Calculated properties

At the DFT-HSE06 level, CsPbNpO6 (#74) shows a calculated VBM–CBM gap of 2.3 eV.
At the DFT-r2SCAN level, Zr3NiIr2Zn2Al (#38) shows a number of 3d electrons per zinc atom in filled states of 9.9, a mean energy of the filled zinc 3d states measured from the Fermi level of -7.20 eV, a number of 3p electrons per aluminum atom in filled states of 2.4 and a mean energy of the filled aluminum 3p states measured from the Fermi level of -3.23 eV.
At the DFT-r2SCAN level, CsSiB3O7 (#33) shows an energy above the ground-state hull of 0.0 meV atom⁻¹, a cohesive energy per atom of 6.36 eV/atom and a mass per unit volume of 3.13 g/cm³.
According to DFT-r2SCAN, Ba3AcMn2O8 (Amm2) has a Curie temperature of 307 K, a magnetic transition temperature from mean-field theory (MFT) of 502 K and a Curie–Weiss temperature of 502 K.
According to DFT-r2SCAN, TaPdGe (Pnma) has a Ta 5d PDOS at E_F (states/eV/Ta atom) of 0.85, a Pd 4d PDOS at E_F (states/eV/Pd atom) of 0.35, a Ge 4s PDOS at E_F (states/eV/Ge atom) of 0.012 and a Ge 4p PDOS at E_F (states/eV/Ge atom) of 0.22.
According to r2SCAN+rVV10, AgSn2GeAs4 (#121) has an enthalpy of formation of 0.0 eV/atom.
According to DFT-r2SCAN, RhGaGe (#46) has a volume-normalized absorption cross section of a small nanosphere in water (400–700 nm) of 17 μm²/μm³ and a volume-normalized absorption cross section of a small nanosphere in water (700–1350 nm) of 4.9 μm²/μm³.
At the DFT-r2SCAN level, Ti3V2Si3 (P63/mcm) shows an unscreened intraband plasma energy of 1.77 eV, a lowest unscreened intraband plasma energy over electric-field directions of 1.53 eV, a lowest plasmon energy of 19.09 eV, a −ε′/ε″ (633 nm) of 0.07, a solar absorptivity of the opaque material of 44 % and a daylight transmittance of a 10 nm film of 23 %.